DFT results

DFT (r2SCAN) predicts that a Zn atom (bonded to 5 O; 3.42 Å from the defect) at interstitial H (charge -1; as H on metal; nearest metals In at 1.9 Å, In at 2.0 Å, Zn at 3.3 Å, Zn at 3.3 Å and Ga at 3.3 Å) in amorphous InGaZnO4 (remark: not checked against measurements; a learned potential made the glass; usually not the lowest form at this charge; without the cell's charged background, about 0.2 eV higher per unit of positive charge; with the core hole its sign may differ) has a ΔEB(Zn 1s, initial state) with respect to the pristine-film Zn average of -0.08 eV and a defect-induced initial-state shift in the Zn 1s binding energy of the same atom of -0.05 eV.